Compound & Space group & Case & Method & Remark & Result \\
\hline
w-aluminum nitride & - & nearest-neighbor V_{N}–S_{N} pair, charge -1, spin 1/2, about C1 symmetry, nucleus: N with 4 Al at 1.86 to 1.97 Å, 1.97 Å from the atom with the most spin & DD-PBE0 on HSE06 geometries & - & isotropic hyperfine parameter A_iso of ¹⁴N 30.2 MHz; dipolar hyperfine coupling T of ¹⁴N (A∥ = A_iso + 2T) 2.44 MHz; quadrupolar coupling constant CQ for nitrogen-14 -0.26 MHz; ∫(ρ↑ − ρ↓) dV over the atom's Voronoi cell 0.061 electrons \\
wurtzite GaN & P63mc & Ca on Ga's site next to Zn on Ga's site, charge -1, spin 1/2, about Cs symmetry, nucleus: N with 3 Ga at 1.91 to 1.92 Å and 1 Zn at 2.00 Å, 3.11 Å from the atom with the most spin, mean of 2 alike & DD-PBE0 on HSE06 geometries & - & isotropic hyperfine parameter A_iso of ¹⁴N 1.93 MHz; dipolar hyperfine coupling T of ¹⁴N (A∥ = A_iso + 2T) 1.66 MHz; quadrupolar coupling constant CQ for nitrogen-14 -0.73 MHz; ∫(ρ↑ − ρ↓) dV over the atom's Voronoi cell 0.028 electrons \\
hexagonal boron nitride & - & nearest-neighbor O_{N}–B_{N} pair, at the measured lattice, charge 0, spin 1/2, about C1 symmetry, nucleus: N with 3 B at 1.44 to 1.45 Å, 3.27 Å from the atom with the most spin, the lower in isotropic coupling's size of 2 such & r2SCAN on HSE06 geometries & in a test radical the isotropic part was over 25% off the all-electron value & isotropic hyperfine parameter A_iso of ¹⁴N 3.61 MHz; dipolar hyperfine coupling T of ¹⁴N (A∥ = A_iso + 2T) 0.88 MHz \\